Ti5Si3 (P63/mcm), V migration by the interstitial mechanism
functional: RPBE on r²SCAN geometries
m_V at the TS: 0 Bohr magnetons